Computed values

## HfY2CaO6 [R3]
r2SCAN meta-GGA results
volume: 14.0 Å³ per atom

## BiHoSr2O6 [P2_1/c]
r2SCAN meta-GGA results
volume: 14.7 Å³ per atom

## half-Heusler NiZrGe
r2SCAN meta-GGA results
volume: 16.7 Å³ per atom

## PdVHf2 [P4/mmm]
r2SCAN meta-GGA results
volume: 18.0 Å³ per atom

## Ca2TlLiCl6 [R3]
r²SCAN+rVV10 results
volume: 26.6 Å³ per atom

## Ag5Ru2La4 [P2/m]
r2SCAN meta-GGA results
volume: 24.4 Å³ per atom

## AgBa7Sb2O2 [I4/mmm]
r²SCAN+rVV10 results
volume: 34.2 Å³ per atom

## Pt8Ni4Y [I4/mmm]
r2SCAN meta-GGA results
volume: 14.9 Å³ per atom